Calculated properties

We ran DFT (PBEsol) on Mg2GeSiN4 (space group I-4) and found that its bulk modulus B0 is 167 GPa.

When YGeNO2 (space group Imma) is calculated with r2SCAN meta-GGA, the calculated density is 6.404 g cm⁻³, the average distance from each atom to its closest neighbor is 1.998 Å, the unit-cell parameter a is 5.313 Å, the b is 7.412 Å, the lattice parameter c is 5.466 Å and the avg. NN distance at the Y site (11 neighbors) is 2.641 Å.

When ScCuS2 (space group I-42d) (applied [001]–[110] shear of +3.38%) is calculated with r2SCAN meta-GGA (remark: without LO-TO splitting), the maximum zone-center phonon frequency (no LO-TO splitting) is 363 cm^-1.

We ran DFT (PBEsol) on CuNiZr (space group I4mm) and found that its bulk modulus B0 is 155 GPa.

When Ti3Se5Te (space group P3m1) is calculated with r2SCAN+rVV10, the atomic volume is 22.9 Å3/atom.

We ran HSE06 hybrid DFT on AlAsO4 (space group Cmmm) and found that its theoretical energy band gap is 3.53 eV.

When orthorhombic WB (+1% strain along the [001] axis, no transverse cell relaxation) is calculated with HSE06 hybrid DFT, the theoretical energy band gap is 0.00 eV. Experiment gives unstrained WB (β, orthorhombic Bf CrB-type, Cmcm) a band gap of 0 eV (metallic, no gap).

When Ca2RuZn3 (space group R-3m) is calculated with rVV10, the formation enthalpy is -0.28 eV per atom.